Computed values

PBEsol + Kubo-Greenwood run on Cu [Fm-3m], randomly placed Pd atoms on Cu sites, 25.0 per 100 lattice sites, atoms at rest, averaged over directions finished: ρ_res = 12.9 uOhm cm, residual resistivity per unit defect concentration = 0.52 μΩ cm per % of sites
PBEsol + Kubo-Greenwood run on Rh [#225], randomly placed Pt atoms on Rh sites, 25.0 per 100 lattice sites, atoms at rest, averaged over directions (remark: spin-orbit coupling, which is left out, would probably raise it) finished: ρ_res = 3.9 uOhm cm, residual resistivity per unit defect concentration = 0.16 μΩ cm per % of sites
LDA + Kubo-Greenwood on PBEsol geometries run on Co2Si [#62], randomly placed Co atoms on Si sites, 12.0 per 100 lattice sites, or 36% of the Si sites, begun with parallel moments, atoms at rest, averaged over directions, two spin channels in parallel (remark: may be somewhat high, as the method gives the perfect crystal a resistivity too; spin mixing could raise it; unreliable and perhaps mostly an artifact, as the method gives even the perfect crystal a sizable resistivity; the host has few or slow carriers, so it may be off severalfold; functionals differ widely on it; any ferromagnetism of this host is weak, and may not be real) finished: ρ_res = 93.0 uOhm cm, residual resistivity per unit defect concentration = 7.8 μΩ cm per % of sites